Q: What does r2SCAN+rVV10 give for antimony(III) azide (Sb(N₃)₃) in #2?
A: The nearest-neighbour spacing d(N–N) is 1.13 Å and the minimum antimony–nitrogen bond distance d_min is 2.15 Å.

Task: estimate the r²SCAN result for YIr2Al9 in I41/amd.
Answer: minimum iridium–aluminum bond distance d_min 2.58 Å and minimum yttrium–aluminum bond distance d_min 3.27 Å